Simulation summary

[hybrid DFT (HSE06)] MgO (space group Fm-3m), Ti on Mg's site next to a vacancy of O, charge -1, spin 3/2, about C4v symmetry, nucleus: Mg with 5 O at 2.11 to 2.15 Å, 2.81 Å from the atom with the most spin, mean of 4 alike (remark: the isotropic part lacks core polarization): principal ²⁵Mg hyperfine value (smallest in size) = -6.87 MHz, principal ²⁵Mg hyperfine value (middle in size) = -7.07 MHz, principal ²⁵Mg hyperfine value (largest in size) = -8.94 MHz